Simulation summary

bare amorphous HfO2 substrate, surface Hf atom (bonded to 6 O; 2.1 Å below the surface's top heavy atom) | r2SCAN ΔSCF on r2SCAN+rVV10 geometries (remark: its lab check passed, but had no case like this; one small patch, and a learned potential made the glass; less sure for a transition metal in a compound) | Hf 4f7/2 binding energy shift relative to the substrate peak 0.37 eV | initial-state part of BE(Hf 4f7/2) − BE(substrate Hf 4f7/2) 0.34 eV | Hf 4f7/2 final-state shift vs. the substrate line 0.03 eV